First-principles data

Within ωB97X-D3(BJ), gaseous SiCl3(OAc)⁺ (doublet, cation of: (acetato)trichlorosilane) is found to have a smallest angle between Si–Cl and Si–O bonds at the same Si atom of 53 deg, a θ_max(Cl–Si–O) of 122 deg and an oxygen–silicon–oxygen angle of 47 deg.